Calculated properties

[r2SCAN+rVV10] Mg2Hf2OHF13 in P1: shear modulus = 38 GPa, Young modulus = 92 GPa
[r2SCAN] Ho3Mn2Ni7 intermetallic in #166: shear modulus = 58 GPa, Young modulus = 151 GPa
[r2SCAN] Sn5VO3 in P21: shear modulus = 27 GPa, Young modulus = 69 GPa
[r2SCAN] LuHf3Pt4Sn4 intermetallic in #215: shear modulus = 58 GPa, Young modulus = 154 GPa
[r2SCAN+rVV10] NaNbO2 in P63/mmc: shear modulus = 116 GPa, Young modulus = 282 GPa
[r2SCAN] BaGeLi2S4 in #121: shear modulus = 23 GPa, Young modulus = 58 GPa
[r2SCAN+rVV10] K2NaInBi2 intermetallic in #72: shear modulus = 10 GPa, Young modulus = 26 GPa
[r2SCAN] ordered ScGaTi2Ta0.25Nb0.75SbO12 in #8: shear modulus = 101 GPa, Young modulus = 259 GPa
[r2SCAN] HNb2O3Ta in #123: shear modulus = 152 GPa, Young modulus = 385 GPa
[r2SCAN] Zr2MoN2 (zirconium molybdenum nitride) in #129: shear modulus = 150 GPa, Young modulus = 379 GPa
[r2SCAN] AlBBeS4 in #82: shear modulus = 54 GPa, Young modulus = 133 GPa
[r2SCAN+rVV10] ordered BeTe0.8S0.2 in #119: shear modulus = 46 GPa, Young modulus = 112 GPa
[r2SCAN+rVV10] La3MgO (lanthanum magnesium oxide) in #221: shear modulus = 35 GPa, Young modulus = 89 GPa
[r2SCAN] La3YSn4O14 (lanthanum yttrium tin oxide) in #166: shear modulus = 89 GPa, Young modulus = 229 GPa
[r2SCAN+rVV10] ordered Sr0.5Ca0.5O2 in #5: shear modulus = 45 GPa, Young modulus = 117 GPa
[r2SCAN] GeMgSe3 in #6: shear modulus = 18 GPa, Young modulus = 43 GPa
[r2SCAN] Ba4SrCo2N4 (barium strontium cobalt nitride) in #14: shear modulus = 19 GPa, Young modulus = 50 GPa
[r2SCAN] ordered Hf0.5Zr2.5N4 in #11: shear modulus = 99 GPa, Young modulus = 255 GPa
[r2SCAN] NiZnGa2 intermetallic in #136: shear modulus = 55 GPa, Young modulus = 139 GPa
[r2SCAN] C6Cs3K3Pd2Pt in #5: shear modulus = 14 GPa, Young modulus = 38 GPa
[r2SCAN] TlSb2O6 in P42/mnm: shear modulus = 62 GPa, Young modulus = 167 GPa
[r2SCAN+rVV10] CdCs2GeSe4 in #121: shear modulus = 12 GPa, Young modulus = 30 GPa
[r2SCAN] MnSe (manganese selenide) in #194: shear modulus = 36 GPa, Young modulus = 92 GPa
[r2SCAN] NbCuGa2 intermetallic in #123: shear modulus = 85 GPa, Young modulus = 215 GPa
[r2SCAN+rVV10] LiOH in P4/nmm: shear modulus = 12 GPa, Young modulus = 32 GPa
[PBEsol] Cs2Na2Se (cesium sodium selenide) in #166: shear modulus = 5 GPa, Young modulus = 12 GPa
[r2SCAN] BaEuF4 in P21/m: shear modulus = 21 GPa, Young modulus = 57 GPa
[r2SCAN+rVV10] AgAlSe2 (silver aluminium selenide) in #19: shear modulus = 15 GPa, Young modulus = 39 GPa
[r2SCAN+rVV10] IrBe4Al intermetallic in #216: shear modulus = 185 GPa, Young modulus = 422 GPa
[r2SCAN+rVV10] Cd2TeSe in P-4m2: shear modulus = 14 GPa, Young modulus = 38 GPa
[r2SCAN] MgSc5S6 (magnesium scandium sulfide) in #164: shear modulus = 57 GPa, Young modulus = 144 GPa
[r2SCAN+U] Cu2ZnO4 (copper zinc oxide) in #141: shear modulus = 40 GPa, Young modulus = 106 GPa